w-AlN, Ti substitutional on Al adjacent to a Li substitutional on Al, charge +1, spin 1, about C1 symmetry, nucleus: Al with 4 N at 1.87 to 1.89 Å, 1.89 Å from the atom with the most spin; DD-PBE0 on HSE06 geometries (remark: the ground state is unsure); ²⁷Al quadrupolar coupling constant: 4.02 MHz; integrated spin magnetization in the atom's Voronoi volume: -0.001 electrons
alpha-Al2O3, Ta substitutional on Al, charge 0, spin 1, about C3 symmetry, nucleus: Al with 6 O at 1.84 to 2.00 Å, 3.5 Å from the atom with the most spin, mean of 3 alike; PBEsol on HSE06 geometries; ²⁷Al quadrupolar coupling constant: -4.86 MHz; integrated spin magnetization in the atom's Voronoi volume: 0.005 electrons